Calculations on P substituting for Si at the Σ3 (112)[1-10] symmetric tilt grain boundary in fluorite CoSi2 (substituting on the most compressed Si site, one solute atom per 1.04 nm²) with r2SCAN (remark: not checked against measurements) yield an E_seg vs. substitutional solute in bulk CoSi2 (E_seg < 0: segregation favored) of 0.13 eV.